r2SCAN+rVV10 predicts that Cl4CoCs [P2_1/c, No. 14] has a calculated density of 3.62 g/cc, an E_hull (compound itself excluded from the hull) of 31 meV/atom and a cohesive energy of 3.27 eV atom⁻¹.

DFT (PBE) predicts that CeCo5P3 [Cmcm, No. 63] has a net spin moment of 0.00 Bohr magnetons per atom.

r2SCAN meta-GGA predicts that PtPb2 [Pnnm] has a calculated density of 12.77 g/cc, an E_hull (compound itself excluded from the hull) of 13 meV/atom, a cohesive energy of 3.99 eV atom⁻¹ and a DOS(EF) of 0.54 per eV per atom.

r2SCAN meta-GGA predicts that CMn3N [I4mm, No. 107] has a net spin moment of 0.00 Bohr magnetons per atom.

r2SCAN+U predicts that CsFe2O4 [I-4, No. 82] has a calculated energy gap of 0.28 eV.

HSE06 hybrid DFT predicts that OS2SiSr [Cm, No. 8] has a calculated smallest direct gap of 5.16 eV.

r2SCAN+rVV10 gives C2CaLiN [P6_3mc, No. 186] a formation enthalpy of -0.55 eV atom⁻¹.

r2SCAN meta-GGA gives Mg5Mn4Ni3O7 [P4/mmm, No. 123] a calculated energy gap of 0.00 eV.

HSE06 hybrid DFT predicts that scheelite-type BaWO4 [I41/a] has a calculated smallest direct gap of 6.47 eV, a calculated density of 6.28 g/cc and an E_hull (compound itself excluded from the hull) of -113 meV/atom. In the lab, it shows a density of 6.4 g/cm³ (tetragonal).

r2SCAN meta-GGA gives AgCaMgSr [F-43m, No. 216] a formation enthalpy of -0.09 eV atom⁻¹.

DFT (PBEsol) predicts that Li4Ge7O16 [R-3m] has a formation enthalpy of -1.85 eV atom⁻¹.

r2SCAN meta-GGA gives Ge2LuOs2 [I4/mmm, No. 139] a volume per atom of 17.4 Å^3/atom.

r2SCAN+rVV10 predicts that PdSeS [Cm] has a net spin moment of 0.00 Bohr magnetons per atom.

PBE0 gives Cs2F6PbZn [P4mm, No. 99] a calculated smallest direct gap of 5.85 eV, a calculated density of 5.61 g/cc and an E_hull (compound itself excluded from the hull) of 52 meV/atom.

DFT (PBE) predicts that Ge2Lu3Pd3Si [P-62m, No. 189] has a calculated energy gap of 0.00 eV.

DFT (PBE) predicts that Cl4CsI [I4/mcm, No. 140] has a net spin moment of 0.00 Bohr magnetons per atom.

r2SCAN meta-GGA predicts that F5LiMg2 [Cc, No. 9] has a bulk modulus K of 77 GPa.

r2SCAN meta-GGA predicts that CdF6MgRb2 [P4/mmm, No. 123] has a formation enthalpy of -3.11 eV atom⁻¹.

r2SCAN+rVV10 predicts that RbBr3 (rubidium tribromide) [I4/mcm, No. 140] has a net spin moment of 0.00 Bohr magnetons per atom.

r2SCAN meta-GGA gives BaSb [C2/m, No. 12] a volume per atom of 40.3 Å^3/atom.

r2SCAN meta-GGA predicts that LaCd2 [P6/mmm] has a calculated density of 7.53 g/cc, an E_hull (compound itself excluded from the hull) of -41 meV/atom, a cohesive energy of 2.44 eV atom⁻¹ and a DOS(EF) of 0.69 per eV per atom.

r2SCAN meta-GGA gives V2WB2P2 [P63/mmc] a calculated density of 7.87 g/cc, an E_hull (compound itself excluded from the hull) of 10 meV/atom, a cohesive energy of 5.93 eV atom⁻¹ and a DOS(EF) of 0.49 per eV per atom.

r2SCAN meta-GGA predicts that CaGdO6Re [C222, No. 21] has a volume per atom of 14.5 Å^3/atom.

DFT (PBE) gives Mg2P2Sr [P-3m1, No. 164] a calculated energy gap of 1.47 eV.